Simulation summary

crystal; space group; case; functional; remark; result
BaSc2HfO6; P4/mmm; -; DFT (PBEsol); -; average volume per atom 13 A^3/atom
W₅S₆; No. 163; -; DFT (PBEsol); -; average volume per atom 15 A^3/atom
V₂WMn₂; No. 166; -; DFT (PBEsol); -; average volume per atom 12 A^3/atom
Zr2CoNiPb2; P-4m2; -; DFT (PBEsol); -; E_f -0.3 eV per atom
CrAg₂; No. 139; -; PBEsol+SOC; -; "density of states within about 0.4 eV of the Fermi energy 0.509 states/eV per atom; largest single-site spin moment (m_max) 3.532 μB; highest atom-resolved orbital moment m_L in absolute value 0.029 μB"
MoPd8; I4/mmm; -1.5% biaxial strain in the (001) plane; DFT (PBEsol); doubtful: the average over energy may be far from the value at the Fermi level itself, and can even change the other way; density of states within about 0.2 eV of the Fermi energy 0.872 states/eV per atom
Nb₄CdGaC₂; No. 187; -; r2SCAN meta-GGA; -; E_f -0.5 eV per atom
CdBr₂; -; sheet, uniaxial ΔL/L_0 = +2% along the in-plane direction orthogonal to a shortest lattice vector; HSE06 hybrid DFT; -; computed direct band gap 4.233 eV